DFT results

Task: estimate the vdW-DF-C09 result for BaSnNb2O6 in P4/mmm (on the lattice of PbSnNb2O6).
Answer: near-Fermi-level density of states (DOS, window half-width ≈ 0.2 eV) 0.298 states/eV per atom

Q: What does RPBE give for HfNbN2 in P4/mmm?
A: The near-Fermi-level density of states (DOS, window half-width ≈ 0.2 eV) is 0.458 states/eV per atom.

Task: estimate the r2SCAN+rVV10 result for Mg7Ta in Fm-3m (remark: doubtful).
Answer: near-Fermi-level density of states (DOS, window half-width ≈ 0.2 eV) 0.336 states/eV per atom

Q: What does GGA-PBEsol give for TiNbO4 in I-4m2?
A: The near-Fermi-level density of states (DOS, window half-width ≈ 0.2 eV) is 0.612 states/eV per atom, the DOS spin polarization near E_F is 67.88 % and the largest local magnetic moment (spin contribution) is 0.344 μ_B.

Task: estimate the GGA-PBEsol result for niobium dioxide (NbO2) in P4_2/mnm (constrained to the VO2 lattice).
Answer: near-Fermi-level density of states (DOS, window half-width ≈ 0.2 eV) 0.483 states/eV per atom

Q: What does GGA-PBEsol give for rock-salt vanadium carbide in Fm-3m?
A: The near-Fermi-level density of states (DOS, window half-width ≈ 0.2 eV) is 0.546 states/eV per atom and the average v_F is 4.791 10⁵ m/s.

Q: What does optB88-vdW give for ReS2Te2Ti in P-6m2?
A: The near-Fermi-level density of states (DOS, window half-width ≈ 0.2 eV) is 0.680 states/eV per atom.

Q: What does GGA-PBE give for InBiS2 in P-6m2 (at 6 GPa)?
A: The near-Fermi-level density of states (DOS, window half-width ≈ 0.2 eV) is 0.274 states/eV per atom and the average v_F is 4.338 10⁵ m/s.

Q: What does GGA-PBE give for CIn4N3 in Pm-3m?
A: The near-Fermi-level density of states (DOS, window half-width ≈ 0.2 eV) is 0.334 states/eV per atom.

Task: estimate the GGA-PBEsol result for Ta in Im-3m (-2% biaxial strain in the (001) plane).
Answer: near-Fermi-level density of states (DOS, window half-width ≈ 0.2 eV) 1.285 states/eV per atom, average v_F 6.186 10⁵ m/s, E(ε) − E(0) 13.67 meV atom⁻¹ and mean in-plane stress (negative in compression) -5.663 GPa

Task: estimate the GGA-PBE result for Co3GeNiSi3 in R3 (constrained to the Co3PtGeSi3 lattice).
Answer: near-Fermi-level density of states (DOS, window half-width ≈ 0.2 eV) 0.442 states/eV per atom

Q: What does GGA-PBE give for tantalum carbide (TaC) in P6_3/mmc (at p = 3 GPa)?
A: The near-Fermi-level density of states (DOS, window half-width ≈ 0.2 eV) is 0.408 states/eV per atom.

Task: estimate the rev-vdW-DF2 result for YAlB2N4 in P-6m2.
Answer: near-Fermi-level density of states (DOS, window half-width ≈ 0.2 eV) 0.253 states/eV per atom

Task: estimate the GGA-PBEsol result for BaCo2As2 in I4/mmm (+4.5% biaxial strain in the (001) plane, other dimensions held).
Answer: near-Fermi-level density of states (DOS, window half-width ≈ 0.2 eV) 0.729 states/eV per atom, DOS spin polarization near E_F 28.37 %, largest local magnetic moment (spin contribution) 0.498 μ_B and mean in-plane stress (negative in compression) 5.449 GPa

Q: What does PW91 give for AgNi in R-3m (at p = 1.5 GPa) (remark: doubtful)?
A: The near-Fermi-level density of states (DOS, window half-width ≈ 0.2 eV) is 0.947 states/eV per atom and the DOS spin polarization near E_F is -45.66 %.

Task: estimate the r2SCAN meta-GGA result for ordered Ta0.5Nb0.5P in Pmm2 (+1.6% [010] uniaxial strain).
Answer: near-Fermi-level density of states (DOS, window half-width ≈ 0.2 eV) 0.148 states/eV per atom